DFT results

When Zr_W in Mo2NbW (F-43m) (1 out of 8) is calculated with PBEsol, the substitution energy is 0.31 eV.
We ran r2SCAN on Pb_Sc in CrB-type ScSi (1 out of 14) and found that its substitution energy is 3.67 eV.
We ran r2SCAN on Ag_Ni in Au6MgNi (P4/mmm) (1 out of 4) and found that its substitution energy is -0.71 eV.
We ran PBEsol on Ga_In (next to 4 In and 8 Ti) in In3Ti5 (Cmmm) (1 out of 12) and found that its substitution energy is -0.36 eV.
When As substituting for S (site 3 of 4) in Sn5S8Se2 (P-3m1) (1 in 24) is calculated with rVV10 (remark: doubtful), the substitution energy is 1.82 eV.
When N_C in C2SSc4Se (P-6m2) (1 out of 8) is calculated with HSE06, the substitution energy is -2.27 eV.
When Sr_La (site 1 of 2) in CaLa5S8 (I-4) (1 out of 10) is calculated with PET-OMat-S (machine-learned potential), the substitution energy is -0.22 eV.
We ran LDA on Sb_Se in Al4C2SSe (I-4) (1 out of 8) (remark: doubtful: it includes the strain energy of another functional's geometry) and found that its substitution energy is 3.64 eV.
We ran r2SCAN+D3(BJ) on Sn_Bi (site 2 of 3) in Bi3SbTe6 (P21/m) (1 out of 12) (remark: doubtful: it includes the strain energy of another functional's geometry) and found that its substitution energy is 0.29 eV.
When Ga substituting for In in Au5In (P4/mmm) (1 in 4) is calculated with PBEsol, the substitution energy is 0.07 eV.
When O_S in SZr (P4/nmm) (1 out of 16) is calculated with r2SCAN+D3(BJ), the substitution energy is -0.73 eV.
We ran optB88-vdW on Cd_Al (site 3 of 3) in AgAl4Au3Sr2 (C222) (1 out of 12) (remark: doubtful: it includes the strain energy of another functional's geometry) and found that its substitution energy is 0.54 eV.
When Mo_W (site 2 of 2) in IrRh2W (Amm2) (1 out of 8) is calculated with PBEsol, the substitution energy is 0.10 eV.
We ran HSE06 on Pt substituting for Ru in Ru2GaB (C2/c) (1 in 12) (remark: doubtful: it includes the strain energy of another functional's geometry) and found that its substitution energy is 0.29 eV.
We ran r2SCAN+rVV10 on Pd_Ni in AuHfNi4 (F-43m) (1 out of 16) and found that its substitution energy is 0.11 eV.
When Zn_Cd (site 1 of 4) in Cd6S5Se (R3) (1 out of 12) is calculated with r2SCAN, the substitution energy is -0.23 eV.
We ran HSE06 on P_Se (next to 3 Pb and 3 Sn) in Pb2S2SeSn (P1) (1 out of 6) (remark: doubtful: it includes the strain energy of another functional's geometry) and found that its substitution energy is 1.49 eV.
We ran HSE06 on Mg_Zn in AlY2Zn (Fm-3m) (1 out of 8) and found that its substitution energy is 0.33 eV.
When Br substituting for Se (site 5 of 5) in Ta2Pt2Se5Te3 (P3m1) (1 in 20) is calculated with SCAN+rVV10, the substitution energy is 0.20 eV.
When Bi_Pb in PbTe3 (P4/nmm) (1 out of 8) is calculated with LAK (remark: doubtful: it includes the strain energy of another functional's geometry), the substitution energy is 0.41 eV.
We ran MS1 on Ag_Pb in Pb6SrY (Fm-3m) (1 out of 24) (remark: doubtful) and found that its substitution energy is 0.38 eV.
We ran PBEsol on Ga_Ge in GeLaZr (I4/mmm) (1 out of 10) and found that its substitution energy is 0.90 eV.
We ran optB88-vdW on In_Si in Ga2LaPdSi (C2) (1 out of 5) (remark: doubtful: it includes the strain energy of another functional's geometry) and found that its substitution energy is 0.38 eV.
We ran r2SCAN+SOC on Pt substituting for Pd (next to 3 La and 6 Zn) in La3Pd4Zn4 (C2/m) (1 in 12) (remark: doubtful: it includes the strain energy of another functional's geometry) and found that its substitution energy is -0.52 eV.
When Pd_Li in AcBi2KLi2 (P-3m1) (1 out of 8) is calculated with r2SCAN (remark: doubtful), the substitution energy is 0.78 eV.
When Cd_Mg in Mg2Rh (I4/mcm) (1 out of 16) is calculated with HSE06, the substitution energy is 0.32 eV.
When Au_Ir in D019 Ir3W (1 out of 18) is calculated with HSE06, the substitution energy is 2.19 eV.
When Ni_Nb in Ba2LaNbO6 (C2/m) (1 out of 4) is calculated with HSE06, the substitution energy is 10.36 eV.
We ran HSE06 on As_Si (site 3 of 4) in Ge5Si2 (Cm) (1 out of 12) (remark: doubtful: it includes the strain energy of another functional's geometry) and found that its substitution energy is 0.67 eV.
We ran r2SCAN on Sr_Ca in AsCaNNi (P4/nmm) (1 out of 8) and found that its substitution energy is 0.23 eV.
We ran r2SCAN on P substituting for C (next to 6 Hf) in Hf2Nb2WC5 (R3m) (1 in 20) and found that its substitution energy is 1.32 eV.
We ran r2SCAN on Al_Zn (11-fold site) in AuIr2Zn4 (Cmmm) (1 out of 16) and found that its substitution energy is -1.03 eV.